DFT results

Task: estimate the r2SCAN+SOC result for Hf2CSn MAX phase (P63/mmc) (+2.25% shear strain between [1-100] and [0001]).
Answer: electronic DOS in a window of about ±0.2 eV centered on the Fermi energy 0.358 states/eV per atom

Q: What does N12 give for tetragonal TiPtZn (P4/nmm)?
A: The electronic DOS in a window of about ±0.2 eV centered on the Fermi energy is 0.761 states/eV per atom.

Q: What does SCAN give for tetragonal ordered CuS0.5Te0.5 (P-4m2)?
A: The electronic DOS in a window of about ±0.2 eV centered on the Fermi energy is 0.577 states/eV per atom and the average electron speed at the Fermi level is 4.970 10⁵ m/s.

Q: What does r2SCAN meta-GGA give for hexagonal titanium diboride (-2.25% uniaxial strain along [11-20], other dimensions held)?
A: The electronic DOS in a window of about ±0.2 eV centered on the Fermi energy is 0.128 states/eV per atom, the E_strained − E_unstrained is 9.547 meV per atom and the axial stress under uniaxial loading (tensile positive) is -16.31 GPa.

Q: What does HSE06 hybrid DFT give for tetragonal ScRh2PtB (P4/mmm)?
A: The electronic DOS in a window of about ±0.2 eV centered on the Fermi energy is 0.032 states/eV per atom.

Q: What does r2SCAN meta-GGA give for cubic ScIr2Ga (Fm-3m) (-2% biaxial strain in the (110) plane)?
A: The electronic DOS in a window of about ±0.2 eV centered on the Fermi energy is 0.096 states/eV per atom, the E_strained − E_unstrained is 15.71 meV per atom and the avg. in-plane stress (+ = tension) is -8.790 GPa.

Task: estimate the DFT (PBEsol) result for orthorhombic TaMoAs2 (Imm2) (-1% biaxial strain in the (100) plane).
Answer: electronic DOS in a window of about ±0.2 eV centered on the Fermi energy 0.360 states/eV per atom, average electron speed at the Fermi level 4.766 10⁵ m/s, intraband plasma frequency ω_p (isotropic average) 3.764 eV, directionally averaged resistivity–mean free path product 17.91 10⁻¹⁶ Ω m², E_strained − E_unstrained 3.097 meV per atom and avg. in-plane stress (+ = tension) -3.039 GPa

Q: What does rMS-RPBEl give for tetragonal Y2NiZn (P4/mmm) (on the lattice of Y2AuZn)?
A: The electronic DOS in a window of about ±0.2 eV centered on the Fermi energy is 0.664 states/eV per atom and the average electron speed at the Fermi level is 4.544 10⁵ m/s.

Task: estimate the DFT (PBEsol) result for monoclinic InB3Sb4 (Cm).
Answer: electronic DOS in a window of about ±0.2 eV centered on the Fermi energy 0.144 states/eV per atom

Q: What does LDA (VWN) give for ScAu4 (I4/m)?
A: The electronic DOS in a window of about ±0.2 eV centered on the Fermi energy is 0.287 states/eV per atom.

Task: estimate the HSE06 hybrid DFT result for PtAg2 (I4/mmm).
Answer: electronic DOS in a window of about ±0.2 eV centered on the Fermi energy 0.283 states/eV per atom and average electron speed at the Fermi level 11.98 10⁵ m/s

Q: What does SG4 give for Sb3Al2AsN2P2 (Cm) (on the lattice of In3Al2AsN2P2)?
A: The electronic DOS in a window of about ±0.2 eV centered on the Fermi energy is 0.269 states/eV per atom.

Task: estimate the r2SCAN meta-GGA result for orthorhombic Sr2BiSb2 (Immm).
Answer: electronic DOS in a window of about ±0.2 eV centered on the Fermi energy 0.397 states/eV per atom

Q: What does rMS-RPBEl give for rhombohedral SrCaPt3Zn (R3m)?
A: The electronic DOS in a window of about ±0.2 eV centered on the Fermi energy is 0.299 states/eV per atom.

Task: estimate the HSE06 hybrid DFT result for tetragonal Pb4CGe3 (P-4m2) (+3% biaxial strain in the (001) plane, other dimensions held).
Answer: electronic DOS in a window of about ±0.2 eV centered on the Fermi energy 0.244 states/eV per atom, E_strained − E_unstrained 16.62 meV per atom and avg. in-plane stress (+ = tension) 2.917 GPa

Task: estimate the WC result for orthorhombic Ta4CuAu2 (Cmmm) (on the lattice of Ta4CuNi2).
Answer: electronic DOS in a window of about ±0.2 eV centered on the Fermi energy 0.641 states/eV per atom